DFT results

(CH3)2NNH2 on Mo(110) by r²SCAN+rVV10//rev-vdW-DF2 (remark: the same calculation in rev-vdW-DF2 missed its lab check on binding energies) -> harmonic Gibbs free energy of adsorption at 10 Pa and 200 °C -0.59 eV, harmonic Gibbs free energy of adsorption at 10 Pa and 300 °C -0.31 eV, harmonic Gibbs free energy of adsorption at 10 Pa and 400 °C -0.04 eV
adsorbed SiO on Al/Ni-terminated NiAl(110) by RPBE//rev-vdW-DF2 (remark: the same calculation in rev-vdW-DF2 missed its lab check on binding energies) -> harmonic Gibbs free energy of adsorption at 10 Pa and 200 °C -0.44 eV, harmonic Gibbs free energy of adsorption at 10 Pa and 300 °C -0.20 eV, harmonic Gibbs free energy of adsorption at 10 Pa and 400 °C 0.04 eV
SiI2 on Si-terminated C54-TiSi2(111) by r²SCAN+rVV10//rev-vdW-DF2 (remark: the same calculation in rev-vdW-DF2 missed its lab check on binding energies; some starts fell apart, so it may be short-lived) -> harmonic Gibbs free energy of adsorption at 10 Pa and 200 °C -1.07 eV, harmonic Gibbs free energy of adsorption at 10 Pa and 300 °C -0.80 eV, harmonic Gibbs free energy of adsorption at 10 Pa and 400 °C -0.54 eV
Br(ads) on TiSi(210) (Si termination, cell axes b < c < a) by r²SCAN+rVV10//rev-vdW-DF2 (remark: the same calculation in rev-vdW-DF2 missed its lab check on binding energies) -> harmonic Gibbs free energy of adsorption at 10 Pa and 200 °C -2.31 eV, harmonic Gibbs free energy of adsorption at 10 Pa and 300 °C -2.11 eV, harmonic Gibbs free energy of adsorption at 10 Pa and 400 °C -1.91 eV